Simulation summary

Crystal	Symmetry	Functional	Remark	Magnetic moment per atom [μB per atom]
monoclinic OsNiTe4	P2_1/c	DFT (r2SCAN)	-	0.00
tetragonal Sn5AuIr4WSc4Li5	I-4	r2SCANh	-	0.00
trigonal NbZn2LaN4	P3_121	DFT (r2SCAN)	-	0.00
monoclinic SnCdCs2Te4	C2/c	hybrid DFT (HSE06)	-	0.00
tetragonal Ta2Ba3O7	I4/mmm	DFT (r2SCAN)	-	0.00
NaInSb2	Pca21	r2SCAN+rVV10	-	0.00
Ca6PdSi2	P-62m	r2SCAN+rVV10	the magnetic order is undecided	0.03
tetragonal Au2Cu6BaTe3	P4mm	DFT (r2SCAN)	-	0.00
Na3In2Hf4N8F	P3m1	hybrid DFT (HSE06)	-	0.00
tetragonal Sn2Au2Sr	P4/nmm	DFT (r2SCAN)	-	0.00
monoclinic Ni2PO4F	P2_1/c	DFT (r2SCAN)	-	0.00
NaCuO2	Amm2	r2SCAN+U	-	0.00